Simulation summary

At the RPBE on r2SCAN+rVV10 geometries level, an orthorhombic (Pca2_1) Hf₀.₅Zr₀.₅O₂(001) ferroelectric capacitor with Mo(110) electrodes at zero bias (8 cation layers, chemically ordered alloy, body-centered cubic Mo strained into lattice match with the film, sharp-interface monodomain model, P relative to Fm-3m fluorite, top-interface N excess of 1/2 per terminating cation, polarized from bottom to top) (remark: not checked against measurements; includes any change in the interface's reconstruction) shows an energy change from the stoichiometric interface (relative to N2 at 0 K, uncorrected) of -1.55 eV per N added.